Simulation summary

Calculations on the calcium platinum antimonide Ca8Pt2Sb [C2/m] with r2SCAN yield a unscreened plasma energy of free electrons of 2.18 eV, a least unscreened plasma energy over polarisations of 1.89 eV, a lowest plasmon of 10.32 eV, a plasmonic quality −ε1/ε2 at 633 nm of 0.46, a sunlight absorbed by an opaque piece of 48 % and a daylight through a 10 nm film of 47 %.
Calculations on Na2Mn2OSe2 [I4/mmm] with r2SCAN yield a hole mass (in the ab plane) of 0.72 m_e and a hole mass (along c) of 43 m_e.
Calculations on Ba6AsSe3S2 [C2/m] with r2SCAN+rVV10 yield a shear modulus of 19.7 GPa, a Young's modulus of 51.0 GPa, a Poisson ratio of 0.29, a density of 4.71 g/cm³, a hydrostatic bulk modulus of 40.6 GPa and a universal anisotropy index of 1.1.
Calculations on FePaGe2O8 [I-4m2] with r2SCAN+U yield a largest spin moment within a sphere of 4.13 μB.
Calculations on BaSn2O3 [Pca21] with r2SCAN+rVV10 yield a hole mass (along a) of 0.57 m_e, a hole mass (along c) of 1.4 m_e and a hole mass (along b) of 4.6 m_e.
With r2SCAN, we obtain for LaMg2CuAu4 intermetallic [R-3m] an interband ε2 (0.5 eV) of 49, an interband ε2 (0.75 eV) of 27, an interband ε2 (1 eV) of 33, an interband ε2 (1.25 eV) of 45, an interband ε2 (1.5 eV) of 36 and an interband ε2 (2 eV) of 15.
With r2SCAN, we obtain for the manganese iron sulfide Mn3FeS4 [P-43m] an effective density of valence states at 300 K of 1.6e+20 per cm³, a distance to the next valence band of its spin of 0.77 eV and a distance to the valence top of the other spin of 0.77 eV.
With r2SCAN+rVV10, we obtain for GaSiS3 [P-31m] a field gradient Vzz (S) of 8.12 ×10²¹ V/m², a field gradient's asymmetry (S) of 0.37, a quadrupole coupling size (S) of 13.6 MHz and a highest NQR line (S) of 6.97 MHz.
Calculations on Rb6AtCl5 [C2/m] with HSE06 yield a theoretical least direct gap of 4.97 eV, a theoretical band gap with spin-orbit coupling of 4.26 eV and a theoretical least direct gap with spin-orbit coupling of 4.26 eV.
Calculations on Y3Sb [P42/n] with r2SCAN+rVV10 yield an electrons per atom (filled shells, Y 4d) of 2.1, a band centre from the Fermi level (filled shells, Y 4d) of -1.38 eV, an electrons per atom (filled shells, Sb 5s) of 1.5, a band centre from the Fermi level (filled shells, Sb 5s) of -9.95 eV, an electrons per atom (filled shells, Sb 5p) of 3.8 and a band centre from the Fermi level (filled shells, Sb 5p) of -3.29 eV.
With r2SCAN, we obtain for the palladium silver selenide Pd3AgSe [Pa-3] an elastic constant (C11) of 147 GPa, an elastic constant (C12) of 114 GPa and an elastic constant (C44) of 28.3 GPa.
Calculations on the calcium manganese iridium oxide Ca3Mn2Ir2O12 [P1] with r2SCAN+U yield a net moment of 0.11 μB per atom.